Calculated properties

DFT-r2SCAN gives SrPdGeN (space group No. 129) a zz component of the Sr electric-field-gradient tensor in its principal axis system of 0.92 ×10²¹ V/m², an EFG asymmetry (Sr) of 0.00, an unsigned quadrupole coupling constant (QCC) of Sr of 6.77 MHz, a highest pure quadrupole resonance frequency of strontium of 1.13 MHz, a zz component of the Ge electric-field-gradient tensor in its principal axis system of -14.8 ×10²¹ V/m² and an EFG asymmetry (Ge) of 0.00.
r2SCAN+rVV10 gives Pb3Se2Br2 (space group No. 12) a zz component of the Se electric-field-gradient tensor in its principal axis system of -5.89 ×10²¹ V/m², an EFG asymmetry (Se) of 0.33, a zz component of the Br electric-field-gradient tensor in its principal axis system of 7.80 ×10²¹ V/m², an EFG asymmetry (Br) of 0.38, an unsigned quadrupole coupling constant (QCC) of Br of 58.2 MHz and a highest pure quadrupole resonance frequency of bromine of 29.8 MHz.
DFT-r2SCAN predicts that Ba2Rh4InSn3 (space group No. 115) has a zz component of the Ba electric-field-gradient tensor in its principal axis system of -2.01 ×10²¹ V/m², an EFG asymmetry (Ba) of 0.13, an unsigned quadrupole coupling constant (QCC) of Ba of 11.5 MHz, a highest pure quadrupole resonance frequency of barium of 5.74 MHz, a zz component of the In electric-field-gradient tensor in its principal axis system of 1.95 ×10²¹ V/m² and an EFG asymmetry (In) of 0.00.
DFT-r2SCAN gives Ti6InGa (space group No. 187) a zz component of the In electric-field-gradient tensor in its principal axis system of 2.28 ×10²¹ V/m², an EFG asymmetry (In) of 0.00, an unsigned quadrupole coupling constant (QCC) of In of 42.6 MHz, a highest pure quadrupole resonance frequency of indium of 7.10 MHz, a zz component of the Ga electric-field-gradient tensor in its principal axis system of 0.48 ×10²¹ V/m² and an EFG asymmetry (Ga) of 0.00.
DFT-r2SCAN predicts that Cs2Al2Si3O10 (space group No. 43) has a zz component of the Cs electric-field-gradient tensor in its principal axis system of 3.17 ×10²¹ V/m², an EFG asymmetry (Cs) of 0.39, an unsigned quadrupole coupling constant (QCC) of Cs of 0.263 MHz, a highest pure quadrupole resonance frequency of cesium of 0.055 MHz, a zz component of the Al electric-field-gradient tensor in its principal axis system of 0.29 ×10²¹ V/m² and an EFG asymmetry (Al) of 0.98.
DFT-r2SCAN predicts that Y3NbRu4 (space group P4/mmm) has a zz component of the Nb electric-field-gradient tensor in its principal axis system of 1.31 ×10²¹ V/m², an EFG asymmetry (Nb) of 0.00, an unsigned quadrupole coupling constant (QCC) of Nb of 10.2 MHz and a highest pure quadrupole resonance frequency of niobium of 1.69 MHz.
DFT-r2SCAN gives CaLa5Ga3 (space group No. 193) a zz component of the Ca electric-field-gradient tensor in its principal axis system of -0.05 ×10²¹ V/m², an EFG asymmetry (Ca) of 0.00, an unsigned quadrupole coupling constant (QCC) of Ca of 0.046 MHz, a highest pure quadrupole resonance frequency of calcium of 0.010 MHz, a zz component of the Ga electric-field-gradient tensor in its principal axis system of 0.98 ×10²¹ V/m² and an EFG asymmetry (Ga) of 0.99.
DFT-r2SCAN gives Re6CoPd (space group P-6m2) a zz component of the Pd electric-field-gradient tensor in its principal axis system of -1.76 ×10²¹ V/m², an EFG asymmetry (Pd) of 0.00, an unsigned quadrupole coupling constant (QCC) of Pd of 28.0 MHz and a highest pure quadrupole resonance frequency of palladium of 8.40 MHz.
r2SCAN+U gives AgCuF5 (space group No. 2) a zz component of the Ag electric-field-gradient tensor in its principal axis system of -21.3 ×10²¹ V/m², an EFG asymmetry (Ag) of 0.13, a zz component of the Cu electric-field-gradient tensor in its principal axis system of 21.1 ×10²¹ V/m², an EFG asymmetry (Cu) of 0.90, an unsigned quadrupole coupling constant (QCC) of Cu of 112 MHz and a highest pure quadrupole resonance frequency of copper of 63.1 MHz.
r2SCAN+rVV10 predicts that Li2PbSnCl8 (space group No. 2) has a zz component of the Sn electric-field-gradient tensor in its principal axis system of 10.5 ×10²¹ V/m² and an EFG asymmetry (Sn) of 0.43.
DFT-r2SCAN predicts that VNiPd (space group No. 59) has a zz component of the V electric-field-gradient tensor in its principal axis system of -1.29 ×10²¹ V/m², an EFG asymmetry (V) of 0.85, an unsigned quadrupole coupling constant (QCC) of V of 1.62 MHz, a highest pure quadrupole resonance frequency of vanadium of 0.321 MHz, a zz component of the Ni electric-field-gradient tensor in its principal axis system of -2.19 ×10²¹ V/m² and an EFG asymmetry (Ni) of 0.91.
DFT-r2SCAN gives SnRuSe (space group No. 14) a zz component of the Sn electric-field-gradient tensor in its principal axis system of 28.1 ×10²¹ V/m², an EFG asymmetry (Sn) of 0.36, a zz component of the Ru electric-field-gradient tensor in its principal axis system of 4.06 ×10²¹ V/m², an EFG asymmetry (Ru) of 0.49, an unsigned quadrupole coupling constant (QCC) of Ru of 45.2 MHz and a highest pure quadrupole resonance frequency of ruthenium of 13.0 MHz.
DFT-r2SCAN predicts that Mg8InAl2 (space group No. 44) has a zz component of the In electric-field-gradient tensor in its principal axis system of -3.60 ×10²¹ V/m², an EFG asymmetry (In) of 0.06, an unsigned quadrupole coupling constant (QCC) of In of 67.3 MHz, a highest pure quadrupole resonance frequency of indium of 11.2 MHz, a zz component of the Al electric-field-gradient tensor in its principal axis system of 0.80 ×10²¹ V/m² and an EFG asymmetry (Al) of 0.45.
DFT-r2SCAN predicts that Y2Cu2Sn (space group No. 127) has a zz component of the Sn electric-field-gradient tensor in its principal axis system of 6.38 ×10²¹ V/m² and an EFG asymmetry (Sn) of 0.00.
DFT-r2SCAN predicts that Ta6MoMn5 (space group Cmmm) has a zz component of the Mo electric-field-gradient tensor in its principal axis system of -1.20 ×10²¹ V/m², an EFG asymmetry (Mo) of 0.04, an unsigned quadrupole coupling constant (QCC) of Mo of 0.639 MHz and a highest pure quadrupole resonance frequency of molybdenum of 0.192 MHz.
DFT-r2SCAN gives Pd2Pt3Zn3 (space group Immm) a zz component of the Pd electric-field-gradient tensor in its principal axis system of 3.10 ×10²¹ V/m², an EFG asymmetry (Pd) of 0.21, an unsigned quadrupole coupling constant (QCC) of Pd of 49.4 MHz and a highest pure quadrupole resonance frequency of palladium of 14.7 MHz.